Compound, Space group, System, Method, Remark, Maximum displacement of a host atom from its unrelaxed position [Å]
SrSiO3, Pm-3m, "neutral F interstitial, 40-atom cell", r2SCAN, -, 1.195
Ca₂MgZn₃, "R-3m, No. 166", "neutral Znᵢ, 24 atoms per supercell", r2SCAN, doubtful: the result may have an error that comes from the set-up or the analysis, 1.614
Se₅SiY₅, "P-1, No. 2", "neutral Seᵢ, 33 atoms per supercell", r2SCAN, -, 1.144
F₆NaRhSr, "P312, No. 149", "neutral V_F, 27 atoms per supercell", HSE06, -, 0.361
Pb₇Se₂Te₅, "P-1, No. 2", "neutral Liᵢ, 28 atoms per supercell", PBEsol, -, 0.251
HfTe, "P-6m2, No. 187", "neutral Hfᵢ, 36 atoms per supercell", r2SCAN, -, 0.435
Ge₄IrPt₃Sr₂, "P-4m2, No. 115", "neutral Srᵢ, 30 atoms per supercell", r2SCAN, -, 1.151
O₁₂VY₆, "R-3, No. 148", "neutral v_O (next to 1 V), 38 atoms per supercell", PBEsol, -, 0.596
La4SnAsS2, P2/m, "neutral H interstitial, 32-atom cell", r2SCAN, -, 0.163
V13Cr3, Amm2, "neutral H interstitial, 32-atom cell", r2SCAN, -, 0.085
As₄Ni₃PdTiZr₂, "P1, No. 1", "neutral Hᵢ, 33 atoms per supercell", r2SCAN, -, 0.205
Ga₄Ni₃Sr₃, "R3m, No. 160", "neutral Oᵢ, 30 atoms per supercell", r2SCAN, -, 0.222